{"formula": "amorphous In-Ga-Zn oxide (In:Ga:Zn = 1:3:6)", "case": "H atom (neighbours Ga at 1.54 Å (which has 3 O); nearest O at 2.82 and 2.87 Å) at an O vacancy holding one H (charge -1; as H on metal; the missing O was bonded to 1 In, 1 Ga and 1 Zn; nearest metals Ga at 2.1 Å, Zn at 2.3 Å, Zn at 3.1 Å, In at 3.4 Å and Zn at 3.5 Å)", "xc": "LAK on r2SCAN geometries", "remark": "such values missed their lab check, which had only other elements; a learned potential made the glass; it may ionize in a larger cell; metals trap two of the electrons, and in HSE06 such forms are almost never as stable as charge +1", "²H quadrupolar coupling constant (C_Q) [MHz]": 0.081, "asymmetry parameter η of the electric field gradient tensor": 0.02}
{"formula": "gallium(III) nitride", "case": "nitrogen self-interstitial, charge -1, Cs symmetry, local vibrational mode: the 5th highest of 5, in a phonon gap", "xc": "r2SCAN meta-GGA", "fractional contribution of the defect's nitrogen atom to the kinetic energy of the mode": 0.47, "mode KE fraction on one nearby Ga": 0.17, "fraction of the mode's kinetic energy on a Ga atom 1.84 Å from the defect's N atom (larger fraction of 2 such atoms)": 0.06, "fraction of the mode's kinetic energy on a Ga atom 1.84 Å from the defect's N atom (smaller fraction of 2 such atoms)": 0.06, "modal KE fraction (N neighbor, 1.45 Å from defect N)": 0.03, "angle between the c axis and the displacement of the defect N atom [°]": 19}
{"formula": "elemental silicon", "sg": "Fd-3m", "case": "sheared along [1-10] on (110), cell otherwise free to relax", "xc": "r2SCAN meta-GGA", "energy increase ΔE relative to the unsheared crystal at 1.4% shear strain [meV atom⁻¹]": 0.7, "energy increase ΔE relative to the unsheared crystal at 3.5% shear strain [meV atom⁻¹]": 4.1, "energy increase ΔE relative to the unsheared crystal at 7% shear strain [meV atom⁻¹]": 16.4, "energy increase ΔE relative to the unsheared crystal at 10.5% shear strain [meV atom⁻¹]": 36.7, "energy increase ΔE relative to the unsheared crystal at 14% shear strain [meV atom⁻¹]": 64.3, "energy increase ΔE relative to the unsheared crystal at 17.5% shear strain [meV atom⁻¹]": 98.3}
{"formula": "[Sb(C3H2O4)(OH)(H2O)] species in an aqueous medium", "case": "seesaw, singlet, ligand bound by 2 carboxyl O; ligand, in any protonation state: malonate", "xc": "ωB97M-V/SMD//B3LYP-D4 with no outer waters", "lowest Sb–O(carboxyl) Wiberg bond index": 0.49, "highest Sb–O(carboxyl) Wiberg bond order": 0.54, "Wiberg index W_Sb–OH": 0.75, "Sb–O(H2O) WBI": 0.23}
{"formula": "CH3CHCH adsorbed on Hf/N-terminated HfN(100)", "xc": "rev-vdW-DF2", "remark": "the program warned about an electronic state", "d_min(C–Hf), adsorbate C to surface Hf [Å]": 2.28, "maximum C-H bond length within the adsorbate [Å]": 1.11, "largest C-C bond length inside the adsorbate [Å]": 1.51}
{"formula": "the aqueous cleavage of the Si-O bond of Si(OSi(OH)3)(OH)2-OSi(OH)3 (a cluster model of SiO2) by HF with H3O⁺", "case": "3 further explicit waters, etchant at 1 mol/L, its parts already together, an alternative to the lowest path found, associative path", "xc": "LC-ωPBE-D3(BJ)/SMD//B3LYP-D4", "remark": "this method missed its lab check", "Δ‡G at 25 °C (greatest increase from the reactants or any preceding local minimum) [kJ mol⁻¹]": 59.9}
{"formula": "H2PO4⁻-mediated Zr–O bond scission in the ZrO2 model cluster Zr(OH)3-OZr(OH)3 in water", "case": "pathway other than the lowest located, new ligand first coordinates at the metal center, 3 additional waters treated explicitly, 1 molar etchant", "xc": "r2SCAN-D4/SMD//B3LYP-D4", "remark": "this method missed its lab check; the metal has fewer neighbors than in many solids, so may react far more easily than its film; the metal may hold too few waters; ωB97M-V's barriers on metals are below measured ones; forms with a further bridge, which can be much lower, were left out", "Δ‡G at 25 °C (greatest increase from the reactants or any preceding local minimum) [kJ mol⁻¹]": 48.3}
{"formula": "monoclinic hafnium dioxide", "case": "vacant hafnium site, charge +1, spin 1/2, about C1 symmetry, nucleus: Hf with 7 O at 2.03 to 2.19 Å, 2.18 Å from the atom with the most spin", "xc": "HSE06 hybrid DFT", "remark": "a lower, rearranged state exists; the state is in doubt; the isotropic part lacks core polarization", "¹⁷⁷Hf principal hyperfine coupling constant (smallest in magnitude) [MHz]": -21.3, "¹⁷⁷Hf principal hyperfine coupling constant (middle by magnitude) [MHz]": -22.5, "largest-magnitude principal value of the ¹⁷⁷Hf hyperfine tensor [MHz]": -24.0}
{"formula": "Re2C", "sg": "P63/mmc", "case": "after r2SCAN structural relaxation", "xc": "HSE06 + Boltzmann transport with a constant mean free path", "remark": "the same calculation in r2SCAN missed its lab check; so anisotropic that a polycrystal's value can lie far from the mean", "ordinary R_H at 295 K (H ∥ a, low-field limit, negative if electron-like) [×10⁻¹⁰ m³/C]": 0.733, "ordinary Hall resistivity per unit field ρ_H/B at 295 K for weak B along c (negative for electron-like conduction) [×10⁻¹⁰ m³/C]": -2.29, "direction-averaged initial slope dρ_H/dB of the ordinary Hall resistivity at 295 K (negative if electron-like) [×10⁻¹⁰ m³/C]": -0.274}
{"formula": "bixbyite indium sesquioxide", "case": "substitutional aluminum on the indium site, indium site of point symmetry S6, charge-neutral, defect density 1e20 cm⁻³, 300 K, single-mode relaxation-time approximation", "xc": "r2SCAN + T-matrix and Boltzmann transport", "remark": "this method missed its lab check", "frequency up to which the spectral thermal conductivity integrates to 50% of κ_lat [THz]": 1.5, "phonon MFP at 50% thermal conductivity accumulation [nm]": 120}
{"formula": "low-density amorphous InGaZnO4 (5.53 g/cm³)", "case": "O atom (bonded to 2 In and 1 Ga; 3.36 Å from the defect) at an O vacancy holding two H (charge 0; as two H on metals; the missing O was bonded to 1 In and 2 Ga; nearest metals Ga at 1.6 Å, In at 2.2 Å, Ga at 2.5 Å, Zn at 2.9 Å and Ga at 3.6 Å)", "xc": "r2SCAN meta-GGA", "remark": "not checked against measurements; a learned potential made the glass; with the core hole its sign may differ", "O 1s XPS binding energy shift (initial-state approximation) referenced to the mean of all O sites in the defect-free film [eV]": 0.03, "initial-state contribution to the O 1s binding energy shift, referenced to the same atom with no defect present [eV]": -0.02}
{"formula": "glassy SiO2", "case": "one HCl molecule, at the bottleneck of one simulation cell, within a ring of 7 Si and 7 O, centered 2.22 Å from the nearest atom of the unperturbed glass, shortest contact H···O 2.04 Å", "xc": "r2SCAN on r2SCAN+rVV10 geometries", "remark": "not checked against measurements; a learned potential made the glass", "permeation activation energy E_P (maximum along the most favorable pathway through the glass, measured from the free gas) [eV]": 1.62, "percolation barrier for diffusion through the glass, measured from the deepest site [eV]": 1.80}